DFT results

formula & space group & case & method & result \\
\hline
CoSeO4·5H2O & P-1 & - & r2SCAN+U+rVV10 & elastic constant (C11) 69.6 GPa; elastic constant (C12) 36.5 GPa; elastic constant (C13) 26.0 GPa; elastic constant (C22) 64.9 GPa; elastic constant (C23) 23.7 GPa; elastic constant (C33) 55.2 GPa \\
Ni₆Ca₅Ge₆ & Im3̄m, cubic & - & r²SCAN & quadrupole coupling size (Ge) 2.40 MHz; highest NQR line (Ge) 0.400 MHz \\
YScNi2Si4 & Amm2 & - & r²SCAN & resistivity times mean free path along worst axis 19.9 ×10⁻¹⁶ Ω m² \\
TiAcCsS₄ & P2₁/m, monoclinic & - & r2SCAN+rVV10 & volume 30.5 Å³/atom \\
C₁₂H₉BrCl₃NO & P1̄, triclinic & - & r2SCAN+rVV10 & volume 12.4 Å³/atom \\
U₂RaNa₂O₇ & I4/mmm, tetragonal & - & HSE06 & sizes of the largest moments within atomic spheres (U) 0.84 μB \\
Fe₂MgP₂ & I4/mmm, tetragonal & - & r²SCAN & mean Bader charge (Mg) 1.67 e; mean Bader charge (Fe) 0.09 e; mean Bader charge (P) -0.92 e \\
V₁₆Bi₃O₃₂ & P1, triclinic & - & r2SCAN+U & electron density of states mass 3.3 m_e; effective density of conduction states at 300 K 1.5e+20 per cm³; distance to the next conduction band of its spin 0.07 eV; distance to the conduction bottom of the other spin 0.16 eV; hole mass 15 m_e; hole density of states mass 8.5 m_e \\
Rb2TlNiF6 & R-3 & - & r2SCAN+U shifted to the HSE06 gap & computed onset above band gap 0.71 eV; onset of direct absorption at 10 per μm 2.33 eV; direct absorption at 589 nm 0.00 per μm; efficiency of an ideal solar cell 0.5 μm thick by direct absorption 8.9 % \\
Pb₃Th₅ & P6₃/mcm, hexagonal & - & r²SCAN & mean Bader basin volume (Th) 30.5 Å³; mean Bader basin volume (Pb) 35.0 Å³ \\
CdHgBaBr₆ & P312, trigonal & - & r2SCAN+rVV10 & volume 34.0 Å³/atom \\
Li2RaMg(PO4)2 & P-3 & - & HSE06 & computed band gap 7.15 eV \\
GaCr3HfSe8 & R3m & - & r²SCAN & shear modulus 31.4 GPa; Young's modulus 79.4 GPa; Poisson ratio 0.26; density 5.86 g/cm³; hydrostatic bulk modulus 56.2 GPa; universal anisotropy index 0.25 \\
Rh₉Ti₃Y₃Si₂ & P6̄2m, hexagonal & - & r²SCAN & mean Bader basin volume (Y) 13.7 Å³; mean Bader basin volume (Ti) 10.0 Å³; mean Bader basin volume (Rh) 20.3 Å³; mean Bader basin volume (Si) 10.7 Å³ \\
RuAg₂TlCl₆ & R3̄, rhombohedral & Mössbauer hyperfine parameters of 99Ru & r2SCAN+rVV10 & isomer shift against Ru metal (Ru) -0.64 mm/s; quadrupole coupling (Ru) 1.37 mm/s; field gradient Vzz (Ru) 17.7 ×10²¹ V/m²; field gradient's asymmetry (Ru) 0.10 \\
Cs2VCl4 & I4/mmm & - & r2SCAN+U+rVV10 & distance to the next valence band of its spin 0.00 eV \\